HSE06 on r2SCAN geometries predicts that a Zn atom (with a share of the trapped electrons; neighbours O at 1.91 and 1.97 Å; nearest metal In at 2.63 Å; 1.79 Å from the defect) at an O vacancy (charge 0; the missing O was bonded to 1 In and 3 Zn; nearest metals Zn at 1.8 Å, In at 1.9 Å, Zn at 2.3 Å and Zn at 2.7 Å) in InGaZnO₄ (amorphous, low density, 5.24 g/cm³) (remark: such values missed their lab check; a learned potential made the glass) has a ⁶⁷Zn quadrupole coupling C_Q (eQV_zz/h) of 41.8 MHz and an asymmetry parameter of the nuclear quadrupole interaction of 0.40.

r2SCAN-D4//ωB97X-D3(BJ) predicts that gaseous BBr2I (name: dibromoiodoborane) (remark: not checked against measurements) has a vertical electron affinity EA_v of 0.67 eV, an AEA of 1.19 eV and an anion vertical electron detachment energy (VEDE) of 2.06 eV.

r2SCAN+rVV10 predicts that a Br atom (bonded to Si of the surface) of reacted TiBr4 (split into Br3Ti (on Si) and Br (on Si)) on bare Si(100), with buckled dimers (p(2×2)) (coverage 0.85 per nm²) (remark: other products may be lower) has a Br–Si bond length to the surface of 2.27 Å and a height above the topmost non-hydrogen atom of the adsorbate-free surface of 1.8 Å.

rev-vdW-DF2 gives the reaction HCHO* → CH2* + O* on Si-terminated tetragonal MoSi2(112) (remark: the surface itself rearranges) a C-O separation at the saddle point for the dissociating bond of 1.99 Å, a TS imaginary mode frequency with a frozen slab (absolute value) of 427 cm-1, a q_Bader(ads) at the TS of -1.91 e and a zero-point energy correction to the forward activation energy of -0.09 eV.

rev-vdW-DF2 gives the reaction CCHCH(O)CCC* → CCCCHO* + CHC* on Ru(10-11) (remark: not checked against measurements) a Δ_rE for separately adsorbed species of -0.65 eV.

r2SCAN-D4//ωB97X-D3(BJ) predicts that the gas-phase dissociative electron attachment e⁻ + BH3(OMe2) → BH2(OMe2) + H⁻ (remark: not checked against measurements) has an E_th (thermochemical, 0 K) of 3.46 eV.

transition-state theory on ωB97M-V//PBE0-D3(BJ) gives the gas-phase reaction Ni(dmap)2 + H2 → NiH(dmap) + Hdmap (dmap: 1-dimethylamino-2-propoxo) (remark: not checked against measurements; the saddle lies below the separated products; unsure, as CCSD(T) disagrees; a ground state's spin is unsure; spin-contaminated; the products need a change of spin; oxidative addition wasn't searched) a base-10 logarithm of the per-molecule reaction rate in s⁻¹ at 200 °C and p(co-reactant) = 100 Pa of -10.0, a base-10 logarithm of the per-molecule reaction rate in s⁻¹ at 300 °C and p(co-reactant) = 100 Pa of -7.5 and a base-10 logarithm of the per-molecule reaction rate in s⁻¹ at 400 °C and p(co-reactant) = 100 Pa of -5.7.

rev-vdW-DF2 predicts that AlCl3 adsorbed on bare Rh(111) (coverage 1.01 per nm², intact) (remark: the same calculation in r2SCAN+rVV10 missed its lab check; counts from the monomer, though the vapour can be largely dimers; at best metastable, as a reacted form is lower in r2SCAN+rVV10) has a binding energy to the surface (negative if bound) of -2.15 eV.

LAK on r2SCAN geometries predicts that an O atom (bonded to 3 Ga; 3.77 Å from the defect) at interstitial H (charge +1; as a hydroxyl; nearest metals Ga at 2.2 Å, Ga at 2.3 Å, Ga at 2.6 Å, Ga at 2.9 Å and Ga at 2.9 Å) in non-crystalline Ga₂O₃ (remark: such values missed their lab check; a learned potential made the glass; includes a lasting rearrangement of the glass) has a NQCC C_Q for ¹⁷O of 5.66 MHz.

ωB97X-D3(BJ) predicts that gaseous Zn(SH)⁺ (singlet, cation of: (sulfanyl)zinc) has an E_ZPE of 0.240 eV.

scalar-relativistic ωB97M-V predicts that an isolated neutral Ga–Tl atom pair (zero of energy at infinitely separated atoms, lowest electronic state obtained) (remark: not checked against measurements; lacks spin-orbit coupling, which matters here) has an interatomic potential at 1.8 Å of 5.516 eV, an interatomic potential at 2 Å of 1.658 eV, an interatomic potential at 2.2 Å of -0.016 eV and an interatomic potential at 2.4 Å of -0.680 eV.

DFT (PBEsol) predicts that m-phase HfO₂ (P21/c) with a silicon content of 18.8% of all cations (zero pressure, one Hf₂₆Si₆O₆₄ SQS) (remark: not checked against measurements) has a ⟨ε_∞⟩ of 4.75.